| Formula | Symmetry | System | Functional | Remark | Result |
|---|---|---|---|---|---|
| HfO2 | Pca21 | Y on Hf's site next to a vacancy of O, charge 0, spin 1/2, on the O site with 3 Hf at a mean 2.10 Å, about C1 symmetry, nucleus: O with 3 Hf at 2.07 to 2.16 Å and 1 Y at 3.01 Å, 4.76 Å from the atom with the most spin | r²SCAN on HSE06 geometries | the electron may be partly the host's own; in a test radical the isotropic part was over 25% off the all-electron value | isotropic ¹⁷O HFCC -12.3 MHz; electron–nuclear dipolar coupling constant T for ¹⁷O (A∥ = A_iso + 2T) -3.65 MHz |
| bixbyite In2O3 | Ia-3, cubic | P_O defect, charge +2, spin 1/2, about C1 symmetry, nucleus: O with 1 P at 1.61 Å and 2 In at 2.25 to 2.26 Å, 1.61 Å from the atom with the most spin | HSE06 | this charge is never the stable one | isotropic ¹⁷O HFCC -11.1 MHz; electron–nuclear dipolar coupling constant T for ¹⁷O (A∥ = A_iso + 2T) -18.5 MHz; ¹⁷O nuclear quadrupole coupling e²Qq/h 6.31 MHz; EFG asymmetry parameter η 0.88; site spin magnetisation (Voronoi-cell integration) 0.103 electrons; s contribution to the site's PAW-sphere spin magnetisation 0.002 electrons |
| monoclinic Ga2O3 | - | Re_Ga defect, charge +1, spin 3/2, on the Ga site with 6 O at a mean 2.00 Å, about Cs symmetry, nucleus: O with 2 Ga at 1.85 Å and 1 Re at 2.00 Å, 2.0 Å from the atom with the most spin | HSE06 | - | isotropic ¹⁷O HFCC -0.34 MHz; electron–nuclear dipolar coupling constant T for ¹⁷O (A∥ = A_iso + 2T) -3.05 MHz; ¹⁷O nuclear quadrupole coupling e²Qq/h 6.34 MHz; EFG asymmetry parameter η 0.09; site spin magnetisation (Voronoi-cell integration) 0.116 electrons; integrated p spin density inside the atomic PAW sphere 0.051 electrons |
| monoclinic ZrO2 | P2_1/c, monoclinic | Ti_Zr–O_i pair, charge +1, spin 1/2, about C1 symmetry, nucleus: O with 1 O at 1.35 Å, 1 Ti at 2.11 Å and 2 Zr at 2.37 to 2.42 Å, 1.35 Å from the atom with the most spin | r²SCAN on HSE06 geometries | in a test radical the isotropic part was over 25% off the all-electron value | isotropic ¹⁷O HFCC -34.5 MHz; electron–nuclear dipolar coupling constant T for ¹⁷O (A∥ = A_iso + 2T) -43.6 MHz |